Calculated properties

DFT (PBEsol) run on GaAl5 in P-6m2 finished: volume per atom = 16 Å³ per atom
MACE-MPA-0 (machine-learned potential) run on trigonal In3CuCa3Si2 in P31m, neutral Si on the In site, 27-atom cell, chemical potentials of the pure elements finished: energy of formation = 0.4 eV
DFT (PBEsol) run on HfTiC2 in P4/nmm, neutral C vacancy (next to 1 Hf and 5 Ti), 32-atom cell, from the pure elements finished: energy of formation = 1.0 eV
HSE06+D3(BJ) run on monoclinic SnHf4Se9Te in Cm, neutral Se vacancy (site 9 of 9), 30-atom simulation cell finished: theoretical maximum gap around the Fermi energy = 0.269 eV, theoretical ε(lowest unoccupied) − ε(highest occupied) = 0.173 eV
r2SCAN+D3(BJ) run on triclinic VMoS3Se in P1, substitutional Sb on the Mo site (next to 4 S and 2 Se), site fraction 1/4 finished: cell length a = 3.265 angstrom, unit-cell edge length b = 5.668 angstrom, c = 12.65 angstrom, average distance from the dopant site to its 6 nearest neighbors = 2.586 angstrom, per-atom volume change ΔV/V0 = 4.195 %
TM run on tetragonal AuPd14Zr in P4/mmm, neutral Zr on the Pd site (site 5 of 5), 32-atom cell, chemical potentials of the pure elements (remark: doubtful: it includes the strain energy of another functional's geometry) finished: energy of formation = -2.8 eV
DFT (PBEsol) run on FeCu2Al4 in I4/mmm, Ga substituting for Al, 1 in 20 finished: density of states within about 0.4 eV of the Fermi energy = 0.468 states/eV per atom
MVS run on cubic perovskite BaMoO3 in Pm-3m finished: density of states within about 0.4 eV of the Fermi energy = 0.406 states/eV per atom
r2SCAN meta-GGA run on orthorhombic Pb3Mg2Se3TeS in Imm2 finished: formation energy from the elements = -0.9 eV/atom
BEEF-vdW run on tetragonal ordered Zr0.5Ti0.5CoNiZn in P-4m2 finished: density of states within about 0.4 eV of the Fermi energy = 0.666 states/eV per atom
HSE06 hybrid DFT run on tetragonal ordered Cd0.8Zn0.2S0.8Te0.2(100) surface in I-4m2, thickness t = 6.2 Å (remark: doubtful: the cells may differ in a second way, such as a distortion that only some of them made, so their differences needn't come from the stated change) finished: surface energy σ = 0.4 J m-2
DFT-LDA run on orthorhombic CoLaGe2(001) surface in Cmcm, thickness t = 12.6 Å finished: density of states within about 0.2 eV of the Fermi energy = 0.824 states/eV per atom